Relaxed structures from a DFT study of Ru(CO)4 adsorbed on Ru(0001) precovered with 10.1 O per nm²

They can include metastable forms and reference structures, such as a clean host or a free molecule. Learned potentials proposed many of the starting structures, and made any amorphous part.

A slab (C4O20Ru101), relaxed in rev-vdW-DF2 with the first 50 atoms held:
125
Lattice="13.5531 0 0 -6.7765 11.7373 0 0 0 25" pbc="T T F"
Ru 0 1.565 6
Ru 2.711 1.565 6
Ru 5.421 1.565 6
Ru 8.132 1.565 6
Ru 10.842 1.565 6
Ru -1.355 3.912 6
Ru 1.355 3.912 6
Ru 4.066 3.912 6
Ru 6.777 3.912 6
Ru 9.487 3.912 6
Ru -2.711 6.26 6
Ru 0 6.26 6
Ru 2.711 6.26 6
Ru 5.421 6.26 6
Ru 8.132 6.26 6
Ru -4.066 8.607 6
Ru -1.355 8.607 6
Ru 1.355 8.607 6
Ru 4.066 8.607 6
Ru 6.776 8.607 6
Ru -5.421 10.955 6
Ru -2.711 10.955 6
Ru 0 10.955 6
Ru 2.711 10.955 6
Ru 5.421 10.955 6
Ru 1.355 0.782 8.138
Ru 4.066 0.782 8.138
Ru 6.777 0.782 8.138
Ru 9.487 0.782 8.138
Ru 12.198 0.782 8.138
Ru 0 3.13 8.138
Ru 2.711 3.13 8.138
Ru 5.421 3.13 8.138
Ru 8.132 3.13 8.138
Ru 10.843 3.13 8.138
Ru -1.355 5.477 8.138
Ru 1.355 5.477 8.138
Ru 4.066 5.477 8.138
Ru 6.777 5.477 8.138
Ru 9.487 5.477 8.138
Ru -2.711 7.825 8.138
Ru 0 7.825 8.138
Ru 2.711 7.825 8.138
Ru 5.421 7.825 8.138
Ru 8.132 7.825 8.138
Ru -4.066 10.172 8.138
Ru -1.355 10.172 8.138
Ru 1.355 10.172 8.138
Ru 4.066 10.172 8.138
Ru 6.777 10.172 8.138
Ru -1.362 3.925 10.238
Ru 4.087 3.906 10.245
Ru 8.127 6.262 10.246
Ru 1.348 8.601 10.237
Ru 0 1.564 10.29
Ru 2.724 1.564 10.29
Ru 5.428 1.587 10.266
Ru 8.147 1.556 10.256
Ru 10.839 1.576 10.27
Ru 1.358 3.898 10.27
Ru 6.769 3.905 10.265
Ru 9.496 3.911 10.339
Ru 5.431 6.242 10.267
Ru -2.705 6.26 10.258
Ru -0.014 6.264 10.295
Ru 2.739 6.269 10.278
Ru -4.06 8.619 10.287
Ru -1.352 8.599 10.258
Ru 4.058 8.617 10.264
Ru 6.816 8.631 10.287
Ru -5.411 10.93 10.254
Ru -2.726 10.94 10.26
Ru 5.431 10.941 10.253
Ru 0.004 10.953 10.331
Ru 2.714 10.959 10.267
Ru 1.341 5.509 12.328
Ru 5.363 7.793 12.334
Ru 4.092 0.76 12.4
Ru 12.19 0.774 12.432
Ru 1.357 0.891 12.446
Ru 0.097 3.093 12.418
Ru 2.62 3.083 12.43
Ru 10.849 3.132 12.429
Ru -1.329 5.475 12.409
Ru 6.787 5.485 12.422
Ru 9.482 5.452 12.441
Ru -0.012 7.8 12.409
Ru -1.331 10.181 12.43
Ru 1.346 10.173 12.414
Ru 4.078 10.154 12.435
Ru 6.782 0.757 12.451
Ru 9.46 0.8 12.496
Ru 5.387 3.136 12.481
Ru 8.152 3.138 12.452
Ru 4.066 5.501 12.462
Ru -2.686 7.806 12.508
Ru 2.763 7.802 12.454
Ru 8.099 7.806 12.513
Ru -4.086 10.199 12.501
Ru 6.744 10.187 12.512
O -1.262 3.902 13.622
O 1.356 8.573 13.63
O 5.391 1.527 13.672
O 8.105 1.58 13.704
O 10.872 1.615 13.682
O 3.955 3.902 13.656
O 6.782 3.952 13.669
O -2.674 6.173 13.685
O 8.121 6.195 13.712
O -4.075 8.608 13.704
O -1.28 8.621 13.69
O 2.683 10.899 13.668
O -2.678 10.99 13.678
O 5.384 10.979 13.716
O -5.437 11.076 13.684
O 1.341 2.369 13.83
C 6.626 8.531 13.801
C 2.822 6.309 14.094
O 1.779 5.734 14.444
Ru 4.409 7.23 14.703
O 6.416 8.415 14.999
C 4.934 5.941 16.002
C 3.548 8.339 15.987
O 5.216 5.102 16.732
O 2.959 9.005 16.712

A slab (C4O20Ru101), relaxed in rev-vdW-DF2 with the first 50 atoms held:
125
Lattice="13.5531 0 0 -6.7765 11.7373 0 0 0 25" pbc="T T F"
Ru 0 1.565 6
Ru 2.711 1.565 6
Ru 5.421 1.565 6
Ru 8.132 1.565 6
Ru 10.842 1.565 6
Ru -1.355 3.912 6
Ru 1.355 3.912 6
Ru 4.066 3.912 6
Ru 6.777 3.912 6
Ru 9.487 3.912 6
Ru -2.711 6.26 6
Ru 0 6.26 6
Ru 2.711 6.26 6
Ru 5.421 6.26 6
Ru 8.132 6.26 6
Ru -4.066 8.607 6
Ru -1.355 8.607 6
Ru 1.355 8.607 6
Ru 4.066 8.607 6
Ru 6.776 8.607 6
Ru -5.421 10.955 6
Ru -2.711 10.955 6
Ru 0 10.955 6
Ru 2.711 10.955 6
Ru 5.421 10.955 6
Ru 1.355 0.782 8.138
Ru 4.066 0.782 8.138
Ru 6.777 0.782 8.138
Ru 9.487 0.782 8.138
Ru 12.198 0.782 8.138
Ru 0 3.13 8.138
Ru 2.711 3.13 8.138
Ru 5.421 3.13 8.138
Ru 8.132 3.13 8.138
Ru 10.843 3.13 8.138
Ru -1.355 5.477 8.138
Ru 1.355 5.477 8.138
Ru 4.066 5.477 8.138
Ru 6.777 5.477 8.138
Ru 9.487 5.477 8.138
Ru -2.711 7.825 8.138
Ru 0 7.825 8.138
Ru 2.711 7.825 8.138
Ru 5.421 7.825 8.138
Ru 8.132 7.825 8.138
Ru -4.066 10.172 8.138
Ru -1.355 10.172 8.138
Ru 1.355 10.172 8.138
Ru 4.066 10.172 8.138
Ru 6.777 10.172 8.138
Ru 8.138 1.572 10.245
Ru -1.361 3.925 10.248
Ru 1.383 3.911 10.243
Ru 9.482 3.931 10.225
Ru 5.427 6.255 10.249
Ru 1.357 8.595 10.237
Ru 5.417 10.931 10.23
Ru 0 1.532 10.265
Ru 10.85 1.549 10.296
Ru 2.722 1.577 10.267
Ru 5.419 1.564 10.262
Ru 4.063 3.911 10.251
Ru 6.786 3.909 10.336
Ru -2.714 6.255 10.266
Ru 0.005 6.264 10.288
Ru 2.726 6.258 10.298
Ru 8.147 6.255 10.264
Ru -4.054 8.608 10.281
Ru -1.352 8.601 10.267
Ru 4.066 8.611 10.262
Ru 6.784 8.613 10.334
Ru -5.414 10.944 10.269
Ru 2.732 10.95 10.263
Ru -2.713 10.956 10.28
Ru 0.002 10.958 10.334
Ru -0.027 3.137 12.31
Ru 1.361 0.818 12.414
Ru 6.768 0.786 12.423
Ru 9.478 0.762 12.405
Ru 5.447 3.148 12.447
Ru 8.155 3.137 12.432
Ru 10.894 3.104 12.41
Ru 1.335 5.468 12.418
Ru 4.05 5.463 12.4
Ru 6.801 5.463 12.422
Ru 0.046 7.814 12.41
Ru 2.718 7.796 12.412
Ru 5.438 7.826 12.415
Ru 8.107 7.83 12.45
Ru -1.318 10.195 12.438
Ru 1.348 10.187 12.433
Ru 6.775 10.185 12.444
Ru 4.092 0.777 12.512
Ru 12.21 0.859 12.474
Ru 2.669 3.151 12.453
Ru -1.251 5.442 12.451
Ru 9.498 5.437 12.495
Ru -2.675 7.8 12.494
Ru -4.071 10.147 12.508
Ru 4.101 10.198 12.495
O 8.138 1.56 13.649
O 5.419 6.243 13.635
O 2.642 1.609 13.695
O 5.486 1.594 13.702
O 9.543 3.832 13.69
O 4.036 3.949 13.677
O -2.592 6.179 13.671
O 8.088 6.251 13.696
O -4.108 8.566 13.702
O -1.264 8.608 13.664
O 1.37 8.579 13.659
O 4.1 8.554 13.664
O -2.646 10.932 13.706
O -5.462 10.988 13.675
O 2.687 10.991 13.681
O 5.468 11.017 13.7
C -1.32 2.363 13.842
C 1.614 5.702 14.595
Ru 0.24 4.307 14.668
O -1.2 2.623 15.039
O 2.325 6.379 15.233
C -0.723 5.394 15.924
C 1.357 3.436 15.962
O -1.306 6.082 16.63
O 2.061 2.948 16.723

A slab (C4O20Ru101), relaxed in rev-vdW-DF2 with the first 50 atoms held:
125
Lattice="13.5531 0 0 -6.7765 11.7373 0 0 0 25" pbc="T T F"
Ru 0 1.565 6
Ru 2.711 1.565 6
Ru 5.421 1.565 6
Ru 8.132 1.565 6
Ru 10.842 1.565 6
Ru -1.355 3.912 6
Ru 1.355 3.912 6
Ru 4.066 3.912 6
Ru 6.777 3.912 6
Ru 9.487 3.912 6
Ru -2.711 6.26 6
Ru 0 6.26 6
Ru 2.711 6.26 6
Ru 5.421 6.26 6
Ru 8.132 6.26 6
Ru -4.066 8.607 6
Ru -1.355 8.607 6
Ru 1.355 8.607 6
Ru 4.066 8.607 6
Ru 6.776 8.607 6
Ru -5.421 10.955 6
Ru -2.711 10.955 6
Ru 0 10.955 6
Ru 2.711 10.955 6
Ru 5.421 10.955 6
Ru 1.355 0.782 8.138
Ru 4.066 0.782 8.138
Ru 6.777 0.782 8.138
Ru 9.487 0.782 8.138
Ru 12.198 0.782 8.138
Ru 0 3.13 8.138
Ru 2.711 3.13 8.138
Ru 5.421 3.13 8.138
Ru 8.132 3.13 8.138
Ru 10.843 3.13 8.138
Ru -1.355 5.477 8.138
Ru 1.355 5.477 8.138
Ru 4.066 5.477 8.138
Ru 6.777 5.477 8.138
Ru 9.487 5.477 8.138
Ru -2.711 7.825 8.138
Ru 0 7.825 8.138
Ru 2.711 7.825 8.138
Ru 5.421 7.825 8.138
Ru 8.132 7.825 8.138
Ru -4.066 10.172 8.138
Ru -1.355 10.172 8.138
Ru 1.355 10.172 8.138
Ru 4.066 10.172 8.138
Ru 6.777 10.172 8.138
Ru -1.344 3.908 10.243
Ru 4.064 3.904 10.236
Ru 5.423 10.947 10.246
Ru 0.008 1.562 10.261
Ru 2.709 1.561 10.265
Ru 5.422 1.566 10.33
Ru 8.133 1.579 10.256
Ru 10.847 1.565 10.337
Ru 1.358 3.896 10.296
Ru 6.781 3.905 10.261
Ru 9.488 3.912 10.287
Ru 5.43 6.238 10.266
Ru -2.711 6.252 10.264
Ru -0.009 6.266 10.297
Ru 2.736 6.272 10.273
Ru 8.129 6.254 10.25
Ru -4.066 8.609 10.305
Ru -1.349 8.609 10.262
Ru 1.35 8.61 10.252
Ru 4.054 8.62 10.258
Ru 6.812 8.635 10.259
Ru -2.703 10.946 10.257
Ru 0.003 10.949 10.284
Ru 2.709 10.946 10.263
Ru -5.414 10.954 10.268
Ru 1.346 5.468 12.342
Ru 5.369 7.794 12.317
Ru 4.085 0.791 12.442
Ru 6.752 0.798 12.449
Ru 9.508 0.79 12.444
Ru 12.177 0.793 12.443
Ru 2.693 3.13 12.408
Ru 5.426 3.124 12.418
Ru 10.851 3.107 12.445
Ru 0.018 3.152 12.423
Ru -1.311 5.489 12.421
Ru 6.763 5.493 12.446
Ru -2.716 7.828 12.418
Ru 0.007 7.784 12.417
Ru 8.117 7.804 12.45
Ru -4.092 10.132 12.447
Ru 4.082 10.173 12.421
Ru 1.355 0.806 12.506
Ru 8.127 3.101 12.493
Ru 4.069 5.516 12.458
Ru 9.48 5.5 12.505
Ru 2.751 7.806 12.466
Ru 6.765 10.136 12.499
Ru -1.385 10.185 12.474
Ru 1.369 10.156 12.495
O 4.044 3.915 13.639
O 8.132 1.531 13.692
O -0.043 1.627 13.686
O 2.756 1.619 13.689
O -1.297 3.943 13.663
O 6.725 3.911 13.683
O 9.522 3.865 13.686
O -2.656 6.297 13.667
O 8.098 6.289 13.731
O 1.359 8.518 13.681
O -1.368 8.568 13.659
O -5.408 10.91 13.701
O -2.752 10.951 13.68
O -0.035 10.991 13.678
O 2.771 10.953 13.68
O 5.381 10.967 13.696
C 6.682 8.507 13.784
C 2.84 6.306 14.101
O 1.807 5.721 14.46
Ru 4.43 7.235 14.695
O 6.463 8.374 14.98
C 4.946 5.962 16.014
C 3.591 8.377 15.962
O 3.013 9.065 16.675
O 5.224 5.134 16.758

A slab (C4O20Ru101), relaxed in rev-vdW-DF2 with the first 50 atoms held:
125
Lattice="13.5531 0 0 -6.7765 11.7373 0 0 0 25" pbc="T T F"
Ru 0 1.565 6
Ru 2.711 1.565 6
Ru 5.421 1.565 6
Ru 8.132 1.565 6
Ru 10.842 1.565 6
Ru -1.355 3.912 6
Ru 1.355 3.912 6
Ru 4.066 3.912 6
Ru 6.777 3.912 6
Ru 9.487 3.912 6
Ru -2.711 6.26 6
Ru 0 6.26 6
Ru 2.711 6.26 6
Ru 5.421 6.26 6
Ru 8.132 6.26 6
Ru -4.066 8.607 6
Ru -1.355 8.607 6
Ru 1.355 8.607 6
Ru 4.066 8.607 6
Ru 6.776 8.607 6
Ru -5.421 10.955 6
Ru -2.711 10.955 6
Ru 0 10.955 6
Ru 2.711 10.955 6
Ru 5.421 10.955 6
Ru 1.355 0.782 8.138
Ru 4.066 0.782 8.138
Ru 6.777 0.782 8.138
Ru 9.487 0.782 8.138
Ru 12.198 0.782 8.138
Ru 0 3.13 8.138
Ru 2.711 3.13 8.138
Ru 5.421 3.13 8.138
Ru 8.132 3.13 8.138
Ru 10.843 3.13 8.138
Ru -1.355 5.477 8.138
Ru 1.355 5.477 8.138
Ru 4.066 5.477 8.138
Ru 6.777 5.477 8.138
Ru 9.487 5.477 8.138
Ru -2.711 7.825 8.138
Ru 0 7.825 8.138
Ru 2.711 7.825 8.138
Ru 5.421 7.825 8.138
Ru 8.132 7.825 8.138
Ru -4.066 10.172 8.138
Ru -1.355 10.172 8.138
Ru 1.355 10.172 8.138
Ru 4.066 10.172 8.138
Ru 6.777 10.172 8.138
Ru 5.425 1.55 10.243
Ru 1.376 3.925 10.249
Ru 9.486 3.929 10.239
Ru 8.134 6.258 10.248
Ru -1.34 8.607 10.245
Ru 0.012 1.559 10.301
Ru 2.715 1.574 10.257
Ru 8.136 1.577 10.261
Ru 10.836 1.565 10.298
Ru -1.359 3.905 10.271
Ru 4.056 3.913 10.308
Ru 6.79 3.914 10.309
Ru -2.719 6.27 10.313
Ru 0.013 6.254 10.268
Ru 2.702 6.252 10.271
Ru 5.424 6.251 10.258
Ru -4.058 8.607 10.252
Ru 1.356 8.588 10.312
Ru 4.069 8.615 10.274
Ru 6.783 8.611 10.348
Ru -5.43 10.949 10.25
Ru 2.73 10.945 10.262
Ru 5.413 10.926 10.252
Ru -2.715 10.955 10.306
Ru 0.001 10.965 10.282
Ru 1.375 0.756 12.408
Ru 4.112 0.756 12.422
Ru 6.723 0.769 12.421
Ru 9.465 0.762 12.409
Ru -0.084 3.075 12.442
Ru 2.689 3.143 12.413
Ru 10.942 3.115 12.446
Ru 5.426 3.163 12.375
Ru 8.16 3.153 12.412
Ru 6.748 5.44 12.422
Ru -1.391 5.508 12.373
Ru 9.541 5.456 12.423
Ru -2.713 7.843 12.431
Ru 2.69 7.817 12.45
Ru 8.137 7.825 12.426
Ru 0.019 7.873 12.437
Ru -4.079 10.173 12.422
Ru -1.33 10.235 12.382
Ru 1.33 10.155 12.365
Ru 6.774 10.182 12.444
Ru 12.191 0.89 12.452
Ru 4.092 5.418 12.467
Ru 1.344 5.468 12.483
Ru 5.457 7.82 12.464
Ru 4.069 10.178 12.48
O 2.746 1.558 13.634
O 8.105 1.563 13.632
O 8.14 6.225 13.634
O -0.11 6.272 13.644
O -1.321 8.731 13.649
O 5.42 1.658 13.735
O 1.299 3.846 13.66
O 9.564 3.893 13.669
O 2.727 6.241 13.684
O 5.452 6.205 13.706
O -4.054 8.606 13.678
O 4.076 8.59 13.67
O 2.609 10.927 13.653
O -5.42 10.956 13.689
O 5.442 11.037 13.661
O -1.361 2.354 13.84
Ru 5.421 1.882 15.903
C 6.875 3.19 16.082
C 4.115 3.342 16.062
C 6.711 0.455 16.238
C 3.977 0.609 16.247
O 3.361 4.185 16.236
O 7.711 3.947 16.278
O 0.681 11.358 16.481
O -3.631 11.605 16.511

A slab (C4O20Ru101), relaxed in rev-vdW-DF2 with the first 50 atoms held:
125
Lattice="13.5531 0 0 -6.7765 11.7373 0 0 0 25" pbc="T T F"
Ru 0 1.565 6
Ru 2.711 1.565 6
Ru 5.421 1.565 6
Ru 8.132 1.565 6
Ru 10.842 1.565 6
Ru -1.355 3.912 6
Ru 1.355 3.912 6
Ru 4.066 3.912 6
Ru 6.777 3.912 6
Ru 9.487 3.912 6
Ru -2.711 6.26 6
Ru 0 6.26 6
Ru 2.711 6.26 6
Ru 5.421 6.26 6
Ru 8.132 6.26 6
Ru -4.066 8.607 6
Ru -1.355 8.607 6
Ru 1.355 8.607 6
Ru 4.066 8.607 6
Ru 6.776 8.607 6
Ru -5.421 10.955 6
Ru -2.711 10.955 6
Ru 0 10.955 6
Ru 2.711 10.955 6
Ru 5.421 10.955 6
Ru 1.355 0.782 8.138
Ru 4.066 0.782 8.138
Ru 6.777 0.782 8.138
Ru 9.487 0.782 8.138
Ru 12.198 0.782 8.138
Ru 0 3.13 8.138
Ru 2.711 3.13 8.138
Ru 5.421 3.13 8.138
Ru 8.132 3.13 8.138
Ru 10.843 3.13 8.138
Ru -1.355 5.477 8.138
Ru 1.355 5.477 8.138
Ru 4.066 5.477 8.138
Ru 6.777 5.477 8.138
Ru 9.487 5.477 8.138
Ru -2.711 7.825 8.138
Ru 0 7.825 8.138
Ru 2.711 7.825 8.138
Ru 5.421 7.825 8.138
Ru 8.132 7.825 8.138
Ru -4.066 10.172 8.138
Ru -1.355 10.172 8.138
Ru 1.355 10.172 8.138
Ru 4.066 10.172 8.138
Ru 6.777 10.172 8.138
Ru 8.138 1.566 10.226
Ru 5.438 6.244 10.247
Ru 8.125 6.23 10.238
Ru -2.696 10.973 10.232
Ru 5.411 10.973 10.249
Ru 5.421 1.55 10.27
Ru -0.017 1.567 10.288
Ru 2.746 1.565 10.258
Ru 10.856 1.564 10.268
Ru -1.348 3.914 10.284
Ru 1.366 3.914 10.267
Ru 4.067 3.897 10.278
Ru 6.77 3.923 10.283
Ru 9.497 3.926 10.306
Ru -2.717 6.242 10.268
Ru -0.001 6.267 10.283
Ru 2.709 6.262 10.302
Ru -4.062 8.597 10.296
Ru -1.346 8.616 10.268
Ru 1.349 8.602 10.251
Ru 4.064 8.619 10.252
Ru 6.77 8.599 10.295
Ru -0.009 10.944 10.265
Ru -5.422 10.953 10.286
Ru 2.723 10.963 10.304
Ru 6.78 0.738 12.35
Ru 9.413 0.749 12.425
Ru 1.345 0.785 12.407
Ru 4.088 0.783 12.447
Ru 2.739 3.168 12.417
Ru 8.104 3.166 12.353
Ru 10.813 3.16 12.436
Ru 1.428 5.49 12.438
Ru 4.048 5.465 12.354
Ru 6.785 5.458 12.427
Ru 9.45 5.454 12.449
Ru -2.715 7.818 12.409
Ru 2.685 7.832 12.422
Ru 5.385 7.825 12.39
Ru -4.163 10.108 12.44
Ru -1.377 10.197 12.412
Ru 1.359 10.221 12.37
Ru 4.077 10.178 12.418
Ru 12.204 0.746 12.487
Ru 0 3.143 12.541
Ru -1.379 5.457 12.509
Ru 0.018 7.852 12.479
Ru 8.122 7.918 12.452
Ru 6.862 10.113 12.454
Ru 5.43 3.13 12.577
O 10.737 1.539 13.628
O 2.727 1.576 13.634
O 5.366 6.239 13.612
O -2.778 10.913 13.643
O 0.032 1.497 13.698
O 8 1.682 13.719
O -1.429 3.897 13.736
O 1.478 3.975 13.707
O -2.789 6.279 13.684
O 0.076 6.262 13.668
O 8.102 6.289 13.657
O 4.05 8.604 13.652
O -1.385 8.66 13.66
O 1.388 8.733 13.666
O 5.458 10.872 13.666
O 8.128 9.382 13.842
C 5.005 3.607 14.377
Ru 6.244 1.418 14.855
O 4.577 4.122 15.332
C 0.059 11.478 15.525
C 4.583 1.083 15.708
O 0.379 10.491 16.013
O 3.641 0.861 16.321
C 6.873 2.396 16.38
O 7.311 2.954 17.28
